DFT results

transition state in the aqueous cleavage of the Si-N bond of Si(NH2)-NH at a corner of the cage Si4(NH)6, whose other corners bear H (a cluster model of silicon nitride) by HF with H3O⁺, 3 further explicit waters, etchant at 1 mol/L, its parts already together, direct path with no adduct; at this point: Si-F forms, Si-N breaks and 2 H transfers by B3LYP-D4/C-PCM -> d(Si–N) for the bond to the leaving group 1.922 angstrom, imaginary frequency (absolute value) 126 cm^-1, silicon–fluorine separation along the forming bond 2.424 angstrom, attack angle relative to the bond to the leaving group 173 deg
reactant complex of the gas-phase reaction Ru(cyclo[CHCHCHCHN])(EtCp) + Si(NH2)4 → Ru(EtCp)(NH2) + Si(NH2)3(cyclo[NCHCHCHCH]), singlet; second reactant: a molecular model of an amino group; surface modeled: silicon nitride by ωB97X-D3(BJ) -> Si–N distance (bond formed in the reaction) 4.19 angstrom, Mayer bond order of the Si–N bond formed in the reaction 0.00
the third transition state in the aqueous cleavage of the Si-N bond of SiF3-NH2 (a cluster model of silicon nitride) by acid hydrolysis with H3O⁺, 3 further explicit waters, etchant at 1 mol/L, associative path; at this point: H transfer by B3LYP-D4/C-PCM (remark: a structure keeps a stray imaginary mode) -> d(Si–N) for the bond to the leaving group 1.926 angstrom, imaginary frequency (absolute value) 454 cm^-1
fourth transition state in the aqueous cleavage of the Si-N bond of SiF3-N(SiH3)2 (a cluster model of silicon nitride) by F⁻ with NH4⁺, 3 further explicit waters, etchant at 1 mol/L, its parts already together, associative path; at this point: 2 H transfers by B3LYP-D4/C-PCM -> d(Si–N) for the bond to the leaving group 2.039 angstrom, imaginary frequency (absolute value) 787 cm^-1
the first intermediate in the aqueous cleavage of the Si-N bond of Si(NH2)2F-NHSiH3 (a cluster model of silicon nitride) by HF, 3 further explicit waters, etchant at 1 mol/L, associative path; at this point: adduct by B3LYP-D4/C-PCM -> d(Si–N) for the bond to the leaving group 1.725 angstrom
third intermediate in the aqueous cleavage of the Si-N bond of SiH2(NH2)-NHSiH3 (a cluster model of hydrogen-rich nitride or polysilazane) by water (helped by H3PO4), 3 further explicit waters, etchant at 1 mol/L, associative path; at this point: adduct by B3LYP-D4/C-PCM -> d(Si–N) for the bond to the leaving group 1.972 angstrom
second transition state for H3PO4-assisted hydrolysis of the Si–N bond in the silicon nitride cluster model Si(NHSiH3)(NH2)2-NH2 in aqueous solution, 3 further explicit waters, etchant at 1 mol/L, associative path; at this point: 2 H transfers by B3LYP-D4/C-PCM -> d(Si–N) for the bond to the leaving group 1.768 angstrom, imaginary frequency (absolute value) 742 cm^-1
the second intermediate in the aqueous cleavage of the Si-N bond of SiF3-N(SiH3)2 (a cluster model of silicon nitride) by water (helped by H2PO4⁻), 3 further explicit waters, etchant at 1 mol/L, associative path; at this point: adduct by B3LYP-D4/C-PCM -> d(Si–N) for the bond to the leaving group 1.803 angstrom